Computed values

Within HSEsol, Pt3Au6ZnHg2 (Cmm2) (+2% biaxial strain in the (100) plane) is found to have a near-Fermi-level density of states (DOS, window half-width ≈ 0.4 eV) of 0.253 states/eV per atom, an energy relative to the unstrained structure of 4.254 meV atom⁻¹ and a mean in-plane stress σ_∥ (positive = tensile) of 1.948 GPa.
Sr3Ag2Cu2P4 (P-3m1) was studied in HSE06, where its near-Fermi-level density of states (DOS, window half-width ≈ 0.4 eV) equals 0.331 states/eV per atom.